{"formula": "bare a-Al₂O₃", "case": "surface Al atom (bonded to 3 O, and to Br of the adsorbate; 0.1 Å below the adsorbate-free surface's top heavy atom) beside reacted HBr (split into Br (on Al) and H (on O)), coverage = 0.90/nm2", "xc": "PBEsol ΔSCF on r²SCAN+rVV10 geometries", "remark": "its lab check passed, but had no case like this; one small patch, and a learned potential made the glass; its calibration, in a metal, may not carry over; other products may be lower", "core-level Al 2p3/2 binding energy (from the vacuum level of the adsorbate-free surface, calibrated to one measured line) [eV]": 79.71}
{"formula": "AlN(0001) with 3/4 ML of F (1 ML = one per top-layer Al atom)", "case": "surface Al atom (bonded to 3 N, and to C of the adsorbate; 1.9 Å below the adsorbate-free surface's top heavy atom) beside intact adsorbed SiMe3(NMe2), coverage = 1.00/nm2", "xc": "r²SCAN ΔSCF on r²SCAN+rVV10 geometries", "remark": "its lab check passed, but had no case like this; the slab has an unscreened polarization field; the slab's own field lowers the top's lines by roughly 0.55 eV against the substrate's; its calibration, in a metal, may not carry over; a bond of the surface opens", "core-level Al 2p3/2 binding energy (from the vacuum level of the adsorbate-free surface, calibrated to one measured line) [eV]": 80.35}